LAK on r2SCAN geometries run on non-crystalline In–Ga–Zn oxide with [In]:[Ga]:[Zn] = 4:1:1, In atom (bonded to 5 O at 2.04 to 2.22 Å), quenched, defect-free, sample ID 5 (remark: such values missed their lab check, which had only other elements; a learned potential made the glass) finished: quadrupole coupling C_Q of ¹¹⁵In = 243 MHz
LAK on r2SCAN geometries run on amorphous Ga-Zn oxide (Ga:Zn = 1:5), Zn atom (bonded to 4 O; 3.72 Å from the defect) at an O vacancy holding two H (charge 0; as two H on metals; the missing O was bonded to 4 Zn; nearest metals Zn at 1.6 Å, Zn at 2.1 Å, Zn at 2.1 Å, Zn at 2.7 Å and Zn at 3.5 Å) (remark: such values missed their lab check; a learned potential made the glass; includes a lasting rearrangement of the glass) finished: quadrupole coupling C_Q of ⁶⁷Zn = 30.1 MHz